DFT results

formula  symmetry  system  method  result
TaMnAu6  C2/m, #12  -  HSEsol  calculated energy gap 0.00 eV
Ba2FePtO6  Fm-3m  +1.6% biaxial strain in the (110) plane  r2SCAN meta-GGA  V/N 13.3 Å3/atom